First-principles data

Na4TiP2O9 (Cmme) / PBE0+D3(BJ)-ATM (remark: doubtful: the step to a band edge, which was taken from another method's bands, may not hold here) / calculated minimum direct band gap: 5.352 eV